DFT results

With r²SCAN+rVV10, we obtain for Hg3ZrTe2Br6 [C2/m] a band centre from the valence band top (filled shells, Te 5p) of -1.68 eV, an electrons per atom (filled shells, Br 4p) of 5.5 and a band centre from the valence band top (filled shells, Br 4p) of -1.78 eV. With r²SCAN+rVV10, we obtain for Ga3AsTe3 [Pmn21] a band centre from the valence band top (filled shells, As 4p) of -4.15 eV, an electrons per atom (filled shells, Te 5s) of 1.7, a band centre from the valence band top (filled shells, Te 5s) of -11.65 eV, an electrons per atom (filled shells, Te 5p) of 4.2 and a band centre from the valence band top (filled shells, Te 5p) of -3.24 eV. Calculations on Hg3Tl2S2 [Cmmm] with r²SCAN+rVV10 yield a band centre from the valence band top (filled shells, S 3p) of -2.68 eV. Calculations on Sr3Sn2As4 [P21/c] with r²SCAN+rVV10 yield a band centre from the valence band top (filled shells, As 4p) of -1.80 eV. With r²SCAN+rVV10, we obtain for KTl2InBr6 [R-3] a band centre from the valence band top (filled shells, In 5s) of -5.80 eV, an electrons per atom (filled shells, In 5p) of 1.5, an electrons per atom (filled shells, Br 4p) of 5.4 and a band centre from the valence band top (filled shells, Br 4p) of -1.36 eV. Calculations on CaZnInBr5 [C2/c] with r²SCAN+rVV10 yield a band centre from the valence band top (filled shells, Br 4p) of -2.17 eV. With r2SCAN, we obtain for KCoZrS3 [P21/m] a band centre from the valence band top (filled shells, S 3p) of -3.62 eV. With r²SCAN+rVV10, we obtain for KNa2TlI4 [P2/m] a band centre from the valence band top (filled shells, I 5p) of -1.38 eV.